DFT results

Formula & Symmetry & Method & Remark & Formation energy per atom [eV/atom] \\
\hline
NiO₃Sb & R3̄c, #167 & DFT (PBE) & doubtful: it includes the strain energy of another functional's geometry & -0.8 \\
AsIn₃NP & P3m1, #156 & DFT (PBEsol) & - & 0.0 \\
K2Mn3Si5O14 & P-1 & PBE+U & - & -2.8 \\
N₂S₂Y₂Zr & P6̄m2, #187 & rSCAN & doubtful: it includes the strain energy of another functional's geometry & -1.7 \\